DFT results

Within r²SCAN+U, the (111) facet of O6VY3 (Ia-3) (on: cation) (remark: with the NH3 split) is found to have an adsorption energy of NH3 on a metal or metalloid ion of -1.05 eV.
Ca5Ir3O12 (P-62m) was studied in r2SCAN, where its share of the equilibrium shape on {0001} equals 0.0 %.